ScPt8P2 [C2/m] / DFT (r2SCAN) / volume 16 Å³/atom